Computed values

hydrogen at the coincidence-lattice interface between the (111) face of Cu and the (110) face of W, one solute atom per 1.11 nm², matched at 10:8 surface cells, rotated by 5.3°, W strained by -0.3% and -2.3%
functional: DFT-r2SCAN
remark: not checked against measurements; an idealized interface, with no sites tried inside the W; the conductor would break within itself first
ΔE<sub>FS</sub> of an interstitial solute, bulk Cu site to Cu fracture surface (negative if bound): -0.76 eV

hydrogen at the coincidence-lattice interface between Cu(111) and the N-terminated (000-1) face of wurtzite-structure AlN, one solute atom per 0.72 nm², matched at 13:9 surface cells, rotated by 13.9°, AlN strained by -2.2% and -2.2%
functional: DFT-r2SCAN
remark: not checked against measurements; an idealized interface, with no sites tried inside the AlN; the cell's two interfaces act on each other across the thin layer; the fracture surfaces are metastable; the conductor would break within itself first; includes a transfer of charge that parted faces wouldn't have
free-surface segregation energy (interstitial, bulk Cu reference, solute on the AlN fracture face, negative = binding): -3.00 eV